Compound; Space group; Case; Method; Remark; Result; expt.
trigonal zirconium tantalum nitride (ZrTa2N3); P-3m1; -; PET-OMAD-S (machine-learned potential); -; lowest optical phonon at the zone centre (negative if imaginary) 102.3 cm⁻¹; -
monoclinic platinum nickel silicide (PtNiSi2); Pm; -; DFT-PBE; doubtful: it includes the strain energy of another functional's geometry; formation energy -0.56 eV/atom; -
double perovskite La2CrFeO6; R-3; [1-100] axis strained uniaxially by -3%; DFT-PBEsol; -; "lattice constant c 13.49 Å; density 6.926 g/cm³; mean distance to the nearest neighbour 2.027 Å; shortest distance from Cr to its first shell of neighbours 1.930 Å; longest distance from Cr to its first shell of neighbours 1.933 Å; mean transverse strain 1.345 %"; -
orthorhombic magnesium aluminum sulfide (MgAl2S4); Pnma; (010) biaxial strain, ε = +2.25%; PET-OMat-S+D3(BJ) (machine-learned potential); -; "energy relative to the unstrained cell 8.640 meV/atom; mean in-plane stress, positive in tension 3.211 GPa"; -
rhombohedral ordered Mg0.5Zn0.5SnO3; R3; at 4 GPa; HSE06@PBE; -; theoretical band gap 3.90 eV; -
cubic niobium arsenide (NbAs); Fm-3m; -; PW91; -; "density of states within about 0.2 eV of the Fermi level 0.933 states/eV per atom; mean Fermi velocity 5.163 10⁵ m/s"; -
orthorhombic cobalt vanadium oxide (CoVO4); Cmmm; -; DFT-PBE; -; density of states within about 0.2 eV of the Fermi level 0.463 states/eV per atom; -
orthorhombic Nb-Ta compound NbTa5; Cmmm; -; DFT-PBE; -; density of states within about 0.2 eV of the Fermi level 1.290 states/eV per atom; -
Sb2S3; R-3m; -; PBE+D3(BJ); -; formation energy -0.34 eV/atom; Sb2S3 (amorphous): formation enthalpy = -35.2 kcal/mol (298 K, orange form)
monoclinic Pt-Pd-Au compound PtPdAu2; P2/m; -; DFT-PBEsol; -; formation energy -0.02 eV/atom; -
tetragonal indium gallium oxide (InGaO3); I4/mcm; at 5 GPa; DFT-PBEsol; -; change in volume -2.931 %; -
Be12Co; I4/mmm; -1% biaxial strain in the (001) plane; DFT-PBEsol; -; volume 7.8 Å³/atom; -
monoclinic lithium cobalt nickel oxide (Li3CoNi4O8); C2/m; -; PBE+U; -; "lattice constant a 10.12 Å; lattice constant b 5.804 Å; lattice constant c 5.805 Å; β of the conventional cell 125.0 °"; -
trigonal ordered In0.5Al0.5P0.5As0.5; P3m1; -; DFT-PBE; -; lowest optical phonon at the zone centre (negative if imaginary) 67.44 cm⁻¹; -
hexagonal Nb-W-Co compound NbWCo6; P-6m2; (0001) biaxial strain, ε = -2.4%; MACE-MPA-0 (machine-learned potential); -; "energy relative to the unstrained cell 22.11 meV/atom; mean in-plane stress, positive in tension -12.93 GPa"; -
β-Si3N4; P63/m; -0.8% uniaxial strain along [0001]; GFN1-xTB (tight binding); -; mean electron effective mass 1.23 m_e; Si3N4 (amorphous): electron mass = 0.5 m_e (film, approximate value)